{"formula": "one N atom replacing one O atom in a-InGaZnO4", "case": "oxygen position formerly bound to one zinc (1.91 Å) and three indium atoms (2.09, 2.18, 2.27 Å)", "xc": "r2SCAN", "remark": "a learned potential made the glass; not checked against measurements, and a related check on crystals missed; a single hole may be bound too weakly; one site in one model; the holes would rather be in the valence band", "effective Hubbard correlation energy U of the defect [eV]": 0.85}
{"formula": "Ge dangling bond back-bonded to three Ge atoms near the GeO2/Ge(001) interface", "case": "0.8 Å from interface 1 on the Ge side", "xc": "TASK", "remark": "one site in one model; the same calculation in HSE06 failed its lab check on Si and SiC", "U_eff = E(q+1) + E(q−1) − 2E(q) at q = 0 [eV]": 0.58}
{"formula": "self-trapped holes (peroxide, charge state +2) in amorphous In-Ga-O (In:Ga = 3:1)", "case": "located within a few Å of an O atom contributing to the VBM, whose bonds were originally 1.82 Å to Ga and 2.06 and 2.10 Å to In", "xc": "HSE06 (relaxed in HSE06)", "remark": "a learned potential made the glass; not checked against measurements, and a related check on crystals missed; one site in one model; includes a lasting rearrangement of the glass", "effective Hubbard correlation energy U of the defect [eV]": -0.91}
{"formula": "interstitial H near the interface of amorphous Al2O3 on β-Ga2O3(-201)", "case": "0.0 Å into the β-Ga2O3 from interface 2, bonded to 1 O at charge +1, bonded to 1 Ga at charge -1", "xc": "TASK", "remark": "one site in one model; the H stays a proton, with its electrons on the stack's own atoms; its depth differs with its charge; the same calculation in HSE06 missed its lab check", "U_eff = E(q+1) + E(q−1) − 2E(q) at q = 0 [eV]": -2.91}
{"formula": "N on O's site in amorphous In-Ga-Zn oxide (In:Ga:Zn = 1:1:4)", "case": "at an O site originally bonded to Ga at 1.84 Å, Zn at 1.99 Å, In at 2.18 Å, Zn at 2.25 Å", "xc": "HISS", "remark": "a learned potential made the glass; not checked against measurements, and a related check on crystals missed; a single hole may be bound too weakly; one site in one model", "effective Hubbard correlation energy U of the defect [eV]": 0.66}
{"formula": "self-trapped holes (a peroxide at charge +2) in amorphous In-Ga oxide (In:Ga = 1:1)", "case": "on atoms within a few Å of an O site at the top of the valence band, originally bonded to Ga at 1.88 Å, In at 2.06 Å, In at 2.08 Å", "xc": "DD-PBE0", "remark": "a learned potential made the glass; not checked against measurements, and a related check on crystals missed; a single hole may be bound too weakly; one site in one model", "effective Hubbard correlation energy U of the defect [eV]": -0.10}
{"formula": "interstitial H atom in the vicinity of the a-Al2O3/a-SiO2 interface", "case": "site in a-SiO2 at 3.5 Å from interface no. 2, bound to 1 O in the +1 state and to 2 Al in the -1 state", "xc": "TASK", "remark": "one site in one model; not converged with the cell's size; its depth differs with its charge; the same calculation in HSE06 missed its lab check", "U_eff = E(q+1) + E(q−1) − 2E(q) at q = 0 [eV]": -2.56}
{"formula": "interstitial oxygen in amorphous indium gallium zinc oxide (In:Ga:Zn = 3:1:1)", "case": "site hosting a peroxo group at defect charge 0, one O having Ga and In neighbors at 2.08 and 2.11 Å respectively, its partner three In at 2.18, 2.24 and 2.43 Å", "xc": "DD-PBE0", "remark": "a learned potential made the glass; not checked against measurements, and a related check on crystals missed; a single hole may be bound too weakly; one site in one model; a lower form of another sort isn't counted", "effective Hubbard correlation energy U of the defect [eV]": -0.49}
{"formula": "a-Ga2O3 with interstitial O", "case": "at the position where it settles into a peroxide moiety at charge 0, one O bridging Ga atoms at 1.97 and 2.01 Å, the other bridging Ga atoms at 1.88 and 2.12 Å", "xc": "DD-PBE0", "remark": "a learned potential made the glass; not checked against measurements, and a related check on crystals missed; a single hole may be bound too weakly; one site in one model", "effective Hubbard correlation energy U of the defect [eV]": -0.99}
{"formula": "interstitial H near the interface of HfO2/SiO2 on Si(110)", "case": "2.7 Å into the amorphous SiO2 from interface 3, the second interface of SiO2 with HfO2, bonded to 1 O at charge +1, bonded to 1 Hf at charge -1", "xc": "HISS", "remark": "one site in one model; its depth differs with its charge; the same calculation in HSE06 missed its lab check", "U_eff = E(q+1) + E(q−1) − 2E(q) at q = 0 [eV]": -2.13}
{"formula": "near-interface Si dangling bond (back bonds: 2 Si, 1 O) in a Hf0.5Zr0.5O2/SiO2/Si(001) stack", "case": "0.5 Å deep in Si, interface 4, bottom Si(001)/SiO2 interface", "xc": "HSE06", "remark": "one site in one model; this method failed its lab check", "U_eff = E(q+1) + E(q−1) − 2E(q) at q = 0 [eV]": 0.85}
{"formula": "interstitial O in amorphous In-Ga-Zn oxide (In:Ga:Zn = 2:1:2)", "case": "at a site where it rests at charge 0 as a peroxide ion, with O bonded to Zn at 2.00 Å, In at 2.14 Å, and O bonded to Zn at 1.93 Å, In at 2.27 Å", "xc": "HISS", "remark": "a learned potential made the glass; not checked against measurements, and a related check on crystals missed; a single hole may be bound too weakly; one site in one model", "effective Hubbard correlation energy U of the defect [eV]": -0.81}